| formula | symmetry | case | method | result |
|---|---|---|---|---|
| ScAlO₃ (scandium aluminum oxide) | C2/m | -2% uniaxial strain along [010] | GGA-PBE | longest O bond length in the first coordination shell 2.313 Å; average lateral strain 0.376 % |
| Na₂GeO₃ | Cmc2₁ | - | GGA-PBEsol | longest O bond length in the first coordination shell 1.836 Å |
| In₂AlGaO₆ (indium aluminum gallium oxide) | Cm | -4.5% biaxial strain in the (100) plane | GGA-PBEsol | longest O bond length in the first coordination shell 1.864 Å; strain along the (100) plane normal 4.880 % |
| W₂MoO₉ (tungsten molybdenum oxide) | Cmmm | -1.5% uniaxial strain along [010] | GGA-PBE | longest O bond length in the first coordination shell 1.926 Å; average lateral strain 0.206 % |
| In₈GeSiO₁₆ | P1̄ | at 6 GPa | GGA-PBEsol | longest O bond length in the first coordination shell 2.286 Å; (V − V0)/V0 -6.211 % |
| Li2W2O7 | P-1 | -2% biaxial strain in the (001) plane | r²SCAN | longest O bond length in the first coordination shell 2.198 Å; strain along the (001) plane normal 2.308 % |
| Bi₂WO₆ (bismuth tungsten oxide) | Cmce | +2% uniaxial strain along [001] | GGA-PBEsol | longest O bond length in the first coordination shell 2.366 Å; average lateral strain -0.791 % |
| Mn₃Cd₃O₈ (manganese cadmium oxide) | C2/m | +1.5% uniaxial strain along [010] | GGA-PBEsol | longest O bond length in the first coordination shell 2.271 Å; average lateral strain -0.378 % |
| W₂SO₉ | Cmmm | at 3 GPa | GGA-PBE | longest O bond length in the first coordination shell 1.912 Å; (V − V0)/V0 -1.640 % |
| V₆O₁₃ (vanadium oxide) | C2/m | -1% biaxial strain in the (001) plane | GGA-PBE | longest O bond length in the first coordination shell 2.078 Å; strain along the (001) plane normal 1.115 % |
| HfSi3O8 | P2 | +0.75% biaxial strain in the (001) plane | GGA-PBE | longest O bond length in the first coordination shell 2.021 Å; strain along the (001) plane normal -0.471 % |
| BaSrRu₂O₆ (barium strontium ruthenium oxide) | Imm2 | at 20 GPa | GGA-PBEsol | longest O bond length in the first coordination shell 1.934 Å; (V − V0)/V0 -8.631 % |